First-principles data

| Formula | Space group | System | Theory | Remark | Energy of formation [eV per atom] |
|---|---|---|---|---|---|
| HfVS2Se2 | Pm, monoclinic | 2D slab, thickness 1 layer | DFT-r2SCAN | doubtful: it includes the strain energy of another functional's geometry | -1.25 |
| Sc2Co2Zn | Immm | - | rev-vdW-DF2 | doubtful: it includes the strain energy of another functional's geometry | -0.39 |
| HfPdSi | Pnma, orthorhombic | - | DFT-PBEsol | - | -1.03 |
| Ti4Fe5Ga | P4/mmm, tetragonal | - | PET-OMat-S (machine-learned potential) | - | -0.38 |
| Mg4RhAu2Ag | R-3m, rhombohedral | - | DFT (LDA) | doubtful: it includes the strain energy of another functional's geometry | -0.51 |
| Pb2Ge8Se3STe6 | Cm, monoclinic | - | DFT-PBEsol | - | -0.20 |
| SrTa2O6 (strontium metatantalate) | C2/m, monoclinic | - | OFR2 | - | -3.06 |
| LaPdSn2 | Cmcm, orthorhombic | - | r2SCAN+SOC | doubtful: it includes the strain energy of another functional's geometry | -0.85 |
| CaSn2S3 | I4/mmm, tetragonal | - | optPBE-vdW | doubtful: it includes the strain energy of another functional's geometry | -1.16 |
| RuAl2 | Fddd | - | DFT-r2SCAN | - | -0.77 |
| Zr2AuB2 | Cmmm, orthorhombic | - | PET-MAD-S 1.6 (machine-learned potential) | - | -0.82 |
| Fe13SnGe2 | P4/mmm, tetragonal | - | DFT-r2SCAN | - | 0.00 |
| ZrNi5Pt3 | Imm2, orthorhombic | - | N12 | doubtful: it includes the strain energy of another functional's geometry | -0.35 |
| SrMgGa4 | P-6m2 | - | DFT-r2SCAN | - | -0.38 |
| Nb2V3Ru | Cmmm, orthorhombic | - | OFR2 | doubtful: it includes the strain energy of another functional's geometry | -0.14 |
| MgAg2TeSe4 | Imma | - | DFT-r2SCAN | doubtful: it includes the strain energy of another functional's geometry | -0.38 |
| W2Fe3Si | P63/mmc, hexagonal | - | DFT-PBEsol | - | -0.31 |
| FeCoPt | I4mm, tetragonal | - | DFT-HSE06 | doubtful: it includes the strain energy of another functional's geometry | -0.32 |
| HfPd8Al2 | Immm | - | vdW-DF-cx | doubtful: it includes the strain energy of another functional's geometry | -0.72 |
| MoIr2 | I41/amd | - | rev-vdW-DF2 | doubtful: it includes the strain energy of another functional's geometry | -0.26 |
| WPd3Cu2 | P4/mmm, tetragonal | - | GAM | doubtful: it includes the strain energy of another functional's geometry | 0.02 |
| In3Ga2As4Sb | Cm | - | DFT-r2SCAN | - | -0.36 |
| Ni2Zn3Ge | Fd-3m | - | DFT-r2SCAN | - | -0.21 |
| LiCaMgSiN3 | C2/m, monoclinic | - | DFT (LDA) | doubtful: it includes the strain energy of another functional's geometry | -1.29 |